At the rev-vdW-DF2//r²SCAN+rVV10 level, the reaction O-SiH(NMe2)(OH)* + H2O → O-SiH(OH)2* + HNMe2 (co-reactant's ligand exchange; following O-H* + SiH(NMe2)3 → O-SiH(NMe2)2* + HNMe2 and then O-SiH(NMe2)2* + H2O → O-SiH(NMe2)(OH)* + HNMe2; the grafted Si is bonded to one O of the surface) on α-cristobalite SiO2(101) with 4.9 single silanols per nm² (1.63 nm² cell) (remark: r2SCAN+rVV10 missed its lab check on barriers; a higher saddle may lie on the way) shows a transition-state energy above the adsorbed reactants of 0.76 eV and an ETS relative to the separated reactants of -0.07 eV.

At the rev-vdW-DF2//r²SCAN+rVV10 level, the reaction Al(CH3)3(g) → Al(CH3)2* + CH3* (dissociative adsorption; Al(CH3)2 goes to the Ge rest atom and CH3 to the Ge adatom) at an adatom and the nearest rest atom (bare Ge and bare Ge) on clean Ge(111)-2x2, adatom model (1.66 nm² surface cell) (remark: r2SCAN+rVV10 missed its lab check on barriers) shows a transition-state energy relative to the adsorbed state of 0.42 eV, a transition state energy with respect to the isolated reactants of -0.38 eV and an energy barrier of the reverse step of 0.52 eV.

According to RPBE//r²SCAN+rVV10, the reaction Si-H* + Mn(iPr-amd)2 → Si-Mn(iPr-amd)* + HiPr-amd (ligand exchange on a hydrogen-ended surface; iPr-amd = N,N'-diisopropylacetamidinato) on Si(100) (2×1) surface with two H per dimer, one on each dimer atom (1.18 nm² surface cell) (remark: not checked against measurements; crowded by its periodic images) has a transition-state energy relative to the adsorbed state of 0.86 eV, a transition state energy with respect to the isolated reactants of 2.68 eV and an energy barrier of the reverse surface reaction, from adsorbed products of 0.99 eV.